Calculated properties

| crystal | space group | system | functional | remark | result | observed |
|---|---|---|---|---|---|---|
| CdSnZn2Te4 | Aem2 | - | AM05 | - | hole eff. mass (directional harmonic avg.) 0.483 m₀ | - |
| rock-salt TaC | Fm-3m | - | r²SCAN | - | length of lattice vector a 4.462 angstrom; ρ 14.43 g/cc; mean distance to the closest neighbouring atom 2.231 angstrom | a = 4.456 Å, density = 14.53 g/cm³ (NaCl type, theoretical density) |
| TiNb$_{3}$CN$_{3}$ | No. 156 | -3.6% strain along the [11-20] axis, no transverse cell relaxation | MS2 | - | theoretical E$_{g}$ 0.00 eV | - |
| intermetallic Mn$_{5}$Pd | No. 164 | - | HSE | doubtful | theoretical E$_{g}$ 0.00 eV | - |